Calculated properties

AgAlS2 in P3m1, #156, substitutional Nb on the Ag site, 1 in 9 by BEEF-vdW (remark: doubtful: it includes the strain energy of another functional's geometry) → ΔE_sub 1.80 eV
NaBa3Ta2O9 in P-3m1, neutral Ta vacancy, 45-atom cell by HISS → density of states within about 0.4 eV of the Fermi energy 0.429 states/eV per atom
Zr6CoIn2 in P-62m, #189 by MS2 → density of states within about 0.4 eV of the Fermi energy 1.122 states/eV per atom
WPt5 in Cmmm, (010) surface, 17.6 Å film by DFT (r2SCAN) → surface formation energy 1.78 J/m²
Pd2Au3CuSn6(10-10) slab in P-3m1, #164, 10.9 Å film by hybrid DFT (HSE06) → work function φ 4.33 eV
Ba2HgPSb in P21/m, (100) surface, 7.6 Å film by DFT (PBEsol) → conduction band minimum below the vacuum level 2.67 eV
Ta2WMoC4 in P3m1, neutral Ta-on-W antisite, 32-atom cell, from the pure elements by r2SCAN+D3(BJ)-ATM+SOC (remark: doubtful: it includes the strain energy of another functional's geometry) → E_f -0.15 eV
Rh8Pt, (110)-oriented film, about 11 Å thick ({100} on the underlying cubic axes), with Co for the outermost Rh by hybrid DFT (HSE06) → net magnetization 0.93 μ_B/atom
RbK2LaI6 in R3, neutral La-on-K antisite (site 1 of 2), 30-atom cell, from the pure elements by rev-vdW-DF2 → E_f 1.97 eV
AuSnSb in F-43m, #216, neutral interstitial Cu, 24-atom cell, from the pure elements by DFT (r2SCAN) → E_f 1.02 eV
perite (PbBiO2Cl), (110) surface plane, 15.3 Å film by DFT (r2SCAN) → conduction band minimum below the vacuum level 2.86 eV
Mn2CoAl3 in P4/mmm, #123, neutral Mn on the Al site (12-fold site), 24-atom cell, from the pure elements by SevenNet-l3i5 (machine-learned potential) → E_f 1.16 eV